Simulation summary

- freestanding (101)-oriented tetragonal Hf<sub>0.5</sub>Zr<sub>0.5</sub>O<sub>2</sub> (P42/nmc) thin film with a thickness of 5 cation layers, indexed on a 3.6 × 3.6 × 5.2 Å cell, Hf and Zr in alternate planes, with 1 × (3 O replaced by 2 N) on each face per 45 Å² cell: one-shot HSE06 on r²SCAN+rVV10 orbitals and geometries (remark: not checked against measurements; it may have no barrier to the lower form; only metastable; the k-mesh can miss a band edge) electron affinity (face with the higher vacuum level) 2.12 eV, electron affinity (face with the lower vacuum level) 1.76 eV